hafnium(III) nitride (HfN) [#194], (101̄0) surface plane, slab thickness = 5.4 Å; DFT-r2SCAN (remark: doubtful: the average over energy may be far from the value at the Fermi level itself, and can even change the other way); density of states within about 0.2 eV of the Fermi energy: 0.405 states/eV per atom